Calculated properties

- Cu4NiSi2S7 (space group C2, no. 5), at p = 1.5 GPa: PBEsol+DMFT calculated band gap 0.00 eV